Computed values

## Si3Ge (P-4m2) with Be on 6.25% of the Ge sites (7.5×10²⁰ cm⁻³), ordered alloy, periodic array of neutral dopants, at the undoped r2SCAN lattice
r2SCAN meta-GGA results
remark: the same calculation in HSE06 missed its lab check
Δm*<sub>opt</sub>/m*<sub>opt</sub> due to SOC (undoped host, rigid bands, same p): 2 %

## SiGe:Mg (F-43m, [Mg] = 1.5×10²¹ cm⁻³, 6.25% of the Ge sublattice), ordered alloy phase, periodic dopants in the neutral charge state, lattice vectors of the r2SCAN-relaxed undoped host
r2SCAN meta-GGA results
remark: the same calculation in HSE06 missed its lab check
Δm*<sub>opt</sub>/m*<sub>opt</sub> due to SOC (undoped host, rigid bands, same p): 3 %

## rutile GeO2 (P42/mnm) with W on 4.17% of the Ge sites (1.5×10²¹ cm⁻³), periodic array of neutral dopants, at the undoped r2SCAN lattice, site symmetry mmm
r2SCAN meta-GGA results
remark: the same calculation in HSE06 missed its lab check; another form is close in energy, and other methods may prefer it; dopant states pin the Fermi level, so the carrier count is an estimate
spin–orbit coupling (SOC) correction to the optical mass for rigid-band filling of the pure host to the same electron density: 0.0 %